Crystal	Case	Method	Remark	Energy relative to the wurtzite phase [meV per formula unit]
rock-salt GaN doped with 4.17 at.% Gd (cation basis)	fully relaxed Ga46Gd2N48 supercell, one special quasi-random structure	r²SCAN+rVV10	this method missed its lab check	831.7
sphalerite-type AlN with Y occupying 16.7% of the cation sublattice	fully relaxed Al40Y8N48 supercell, one special quasi-random structure	r²SCAN+rVV10	not checked against measurements	-14.0
layered hexagonal (held flat) Ga0.75Sc0.25N with Gd on 4.17% of the cation sites	stress-free, one quasi-random Ga34Sc12Gd2N48 cell	PBEsol	not checked against measurements	227.0
layered hexagonal Al0.75Sc0.25N alloyed with Gd (8.33% of the cation sublattice), flat layers imposed	fully relaxed Al32Sc12Gd4N48 supercell, one special quasi-random structure	HSE06 on r²SCAN+rVV10 geometries	not checked against measurements	137.3